| Formula | Space group | Case | Theory | Remark | Result |
|---|---|---|---|---|---|
| Ga2O3 (amorphous) | - | O atom (bonded to 3 Ga at 1.85 to 1.97 Å), defect-free quenched configuration #3 | DFT (r2SCAN) | such values missed their lab check; a learned potential made the glass | NQCC C_Q for ¹⁷O 5.96 MHz; electric-field-gradient (EFG) asymmetry η 0.56 |
| free pair of neutral zirconium and technetium atoms | - | lowest electronic state found, relative to the separated-atom limit | scalar-relativistic PBE0 | not checked against measurements | interatomic potential energy U(r) at r = 0.7 Å 838.7 eV; interatomic potential energy U(r) at r = 0.8 Å 507.5 eV; interatomic potential energy U(r) at r = 0.9 Å 302.1 eV; interatomic potential energy U(r) at r = 1 Å 178.6 eV; interatomic potential energy U(r) at r = 1.1 Å 105.2 eV; interatomic potential energy U(r) at r = 1.2 Å 60.98 eV |
| gas-phase reaction GaCl2(iPr-amd) → GaCl2 + iPr-amd | - | iPr-amd: N,N'-diisopropylacetamidinato | ωB97M-V//PBE0-D3(BJ) | not checked against measurements | enthalpy of bond dissociation at 298 K 412.8 kJ/mol; ΔGr at 298 K and 1 bar 353 kJ/mol; ΔGr at 500 K and 1 bar 309 kJ/mol; ΔGr at 700 K and 1 bar 266 kJ/mol |
| bare (110) face of NiAl | - | reaction Hf(NMe2)4 → C8H23HfN4* + H* (by C-H scission; Hf(NMe2)4 = tetrakis(dimethylamido)hafnium) at a full inhibitor layer of aniline (bound by aniline → C6H6N* + ½ H2; 4.3 per nm²), less one molecule per cell,, supercell area 0.92 nm², p_gas = 10 Pa | transition-state theory on r2SCAN+rVV10 | not checked against measurements; a product has no bond to the surface, and might desorb; with estimated vibrations | log10 of the back-reaction rate constant in s⁻¹ at 250 °C 8.0 |
| Al3Y | P63/mmc | Al vacancy | PBEsol + transition-state theory with r2SCAN vibrations | the same calculation in r2SCAN missed its lab check on diffusion in compounds | log10 of the basal-plane defect diffusion coefficient in cm²/s at 300 °C -16.9 |
| elementary step cyclo[C(CH2CH3)(O)CHCCHCH]* → cyclo[C(CH2CH3)(O)CCCHCH]* + H* on the Rh(211) surface | - | - | harmonic transition-state theory on r2SCAN+rVV10//rev-vdW-DF2 | the same calculation in rev-vdW-DF2 missed its lab check on barriers; the slab's lower magnetic state isn't used | lg(k_fwd/s⁻¹) at 200 °C 8.9; lg(k_fwd/s⁻¹) at 300 °C 9.8; lg(k_fwd/s⁻¹) at 400 °C 10.4; log10 of the reverse rate constant in s⁻¹ at 300 °C, per site at unit coverages 6.0 |
| InGaZnO4 (amorphous, low density, 5.24 g/cm³) | - | Ga atom (bonded to 4 O at 1.82 to 1.90 Å), defect-free quenched configuration #8 | r2SCAN with semicore states | such values missed their lab check; a learned potential made the glass | ⁷¹Ga quadrupolar coupling constant C_Q 15.7 MHz |
| aqueous conversion of [In(C4H4O6)(OH)(H2O)2] (octahedral, singlet, ligand bound by 1 alcohol OH and 2 carboxyl O, protonated at alcohol O and coordinated alcohol O) to [In(C4H4O6)(OH)(H2O)4] (octahedral, singlet, ligand bound by 1 carboxyl O, protonated at alcohol O ×2) | - | balanced by liquid water; ligand, in any protonation state: L-tartrate | ωB97M-V/SMD//B3LYP-D4 with 12 explicit outer waters and a learned potential's vibrations | not checked against measurements; unsure by about 10 kJ/mol | ΔG⦵ at 25 °C 1.0 kJ/mol |
| an isolated pair of neutral Zn and Kr atoms | - | lowest electronic state found, spin-unrestricted | scalar-relativistic r2SCAN | - | expectation value of the total spin-squared operator S² at r = 1.2 Å 0.00; expectation value of the total spin-squared operator S² at r = 1.3 Å 0.00; expectation value of the total spin-squared operator S² at r = 1.4 Å 0.00; expectation value of the total spin-squared operator S² at r = 1.5 Å 0.00; expectation value of the total spin-squared operator S² at r = 1.6 Å 0.00; expectation value of the total spin-squared operator S² at r = 1.8 Å 0.00 |
| cubic La2O3 | Ia-3 | Ge atom occupying a La lattice site (Ge_{La}), Wyckoff 8a site with 6 O neighbours, mean distance 2.45 Å, chemical potentials set to the elemental phases | hybrid DFT (HSE06) | a hybrid suits this metal reservoir poorly; not checked against measurements | defect formation energy E^f for a mid-gap Fermi level 5.86 eV; favoured charge state with the Fermi energy at the middle of the band gap 1 e; formation energy in the +1 charge state with the Fermi level at the valence band maximum 3.39 eV; formation energy in the -1 charge state with the Fermi level at the valence band maximum 9.50 eV |
| amorphous indium gallium zinc oxide with an atomic ratio of In:Ga:Zn = 3:1:2 | - | O atom (bonded to 2 In, 1 Ga and 1 Zn at 1.87 to 2.57 Å), defect-free quenched configuration #7 | DFT (r2SCAN) | such values missed their lab check; a learned potential made the glass; the sign means little, as η is near 1 | NQCC C_Q for ¹⁷O -2.60 MHz; electric-field-gradient (EFG) asymmetry η 0.97 |
| SnRhHf | P-62m | r2SCAN-relaxed structure | r2SCAN with spin–orbit coupling + Boltzmann transport with a constant mean free path | the same calculation in r2SCAN missed its lab check; so anisotropic that a polycrystal's value can lie far from the mean; numerically unsure, as it hardly conducts in one direction | 295 K Hall concentration (unsigned, from the mean Hall coefficient) 0.144 ×10²² cm⁻³ |
| Lu-doped, O-deficient tetragonal Hf0.5Zr0.5O2 (P42/nmc) with Lu on 6.25% of cation sites and compensating vacancies on 1.56% of O sites | - | +2% biaxial strain relative to the polar phase's (111) plane, lowest-energy orientation for this phase, one Hf15Zr15Lu2O63 SQS cell | DFT (LDA) | not checked against measurements; the tetragonal cell is distorted, and is tetragonal only on average | shortest axis of the pseudocubic unit cell 5.070 Å; intermediate pseudocubic lattice parameter 5.074 Å; max(apc, bpc, cpc) 5.143 Å |
| thiophene adsorbed on Si(100)-(2×1), with one OH and one H on each dimer, and every OH on the same side of the row | - | molecular adsorption, coverage 0.85 nm⁻² | rev-vdW-DF2//r2SCAN+rVV10 | not checked against measurements | adsorption energy (negative if bound) -0.42 eV |
| amorphous HfO2 with 6.7 OH/nm² | - | inhibitor layer of trichloro(propyl)silane (bound by Si(nPr)Cl3 + H* → SiC3H7Cl2* + HCl), cell footprint 1.19 nm² | rev-vdW-DF2//r2SCAN+rVV10 | r2SCAN+rVV10 missed its lab check on layers' densities and losses; one patch of a glass that a learned potential made | reaction energy per additional molecule on increasing the coverage from 0 to 0.8 nm⁻² -0.87 eV; reaction energy per additional molecule on increasing the coverage from 0.8 to 1.7 nm⁻² -0.68 eV; reaction energy per additional molecule on increasing the coverage from 1.7 to 2.5 nm⁻² -0.42 eV; reaction energy per additional molecule on increasing the coverage from 2.5 to 3.3 nm⁻² -0.01 eV |
| MoO2F2* → MoO2F* + F* on Mo(110) precovered with 23.2 B/nm² | - | 1.12 nm² of surface per periodic cell | harmonic transition-state theory on r2SCAN+rVV10//rev-vdW-DF2 | the same calculation in rev-vdW-DF2 missed its lab check on clean surfaces' barriers; may be too fast, as any rise to the separated fragments isn't counted | lg(k_fwd/s⁻¹) at 200 °C 9.4; lg(k_fwd/s⁻¹) at 300 °C 9.8; lg(k_fwd/s⁻¹) at 400 °C 10.1; log10 of the reactive uptake coefficient per gas-surface collision at T = 300 °C -2.4 |
| the gas-phase oxidative addition Ru(cymene) + SiH4 → RuH(cymene)(SiH3) | - | cymene: p-cymene | ωB97X-D3(BJ) | - | length of the silicon–hydrogen bond that reacts in the second reactant 1.48 Å; Mayer's bond order for the reacting silicon-hydrogen bond in the second-listed reactant 0.96; Hirshfeld partial charge on the Si atom of the second reactant 0.29 e |
| wurtzite GaN alloyed with Gd at 8.33% of the cation sites | - | (0001)-oriented film at -2% biaxial strain, single Ga44Gd4N48 special quasirandom structure | DFT (LDA) | not checked against measurements | basal-plane static dielectric constant at fixed strain 10.00; static dielectric constant parallel to c at constant strain, ε∥^S 11.38 |
| Cl substituting for Ti at the metastable form of the coincidence interface of C54 TiSi2(001) with N-terminated TiN(111) | - | solute density one per 1.38 nm², 7:19 coincidence cell, 4.2° rotation, TiN strained by -3.1% and -3.6%, cell setting with a shortest and c longest | DFT (r2SCAN) | not checked against measurements; an idealized interface, with no sites tried inside the TiN; the clean interface may be only metastable; the solute relaxes over 1 Å off that site | solute binding energy at the most stable site relative to a substitutional site in bulk TiSi2, negative if bound -2.64 eV |
| the reaction PH* → H* + P* on Si-terminated tetragonal MoSi2(112) | - | - | r2SCAN+rVV10//rev-vdW-DF2 | not checked against measurements; the surface itself rearranges | reaction energy E_rxn, non-interacting separate adsorbates -0.86 eV |
| wurtzite CdS | P63mc | interstitial Mo | r2SCAN+rVV10 with HSE06 band edges | a lower state may be missing; a further charge may be stable | upper limit of the stable charge-state range 3 e; q_min (lowest stable charge state) 0.00 e |
| wurtzite Al0.75Sc0.25N alloyed with B at 2.08% of the cation sites | - | fully relaxed, single Al35Sc12BN48 SQS, single domain | DFT (r2SCAN) | the same calculation in r2SCAN+rVV10 missed its lab check | d33 14.0 pm/V; d31 -5.2 pm/V; d15 -2.0 pm/V; film piezoelectric modulus d33,f under substrate clamping, along c 8.74 pm/V |
| one Al adatom on freestanding perfect 1H-WSe2 monolayer with the in-plane lattice expanded by 4% biaxially | - | - | rev-vdW-DF2 on r2SCAN+rVV10 geometries | not checked against measurements | trans-sheet penetration energy barrier measured from the as-landed position 1.70 eV; activation energy for penetration of the sheet from its lowest-energy site 1.40 eV |
| bare Pt(111) | - | one impact of a neutral 14.3 eV Xe atom, incident at 45° from the normal, on a line that passes 1.31 Å from Pt at the top and 1.61 Å from Pt at the top, slab at 0 K, depths below the host's highest atom, negative above it | r2SCAN molecular dynamics | one trajectory, not a mean | instantaneous separation r between the projectile and its nearest neighbour at 90.4 fs 2.09 Å; instantaneous separation r between the projectile and its nearest neighbour at 94.1 fs 2.08 Å; instantaneous separation r between the projectile and its nearest neighbour at 131.2 fs 2.54 Å; instantaneous separation r between the projectile and its nearest neighbour at 188.6 fs 3.12 Å; instantaneous separation r between the projectile and its nearest neighbour at 245.5 fs 4.23 Å; instantaneous separation r between the projectile and its nearest neighbour at 283.6 fs 4.76 Å |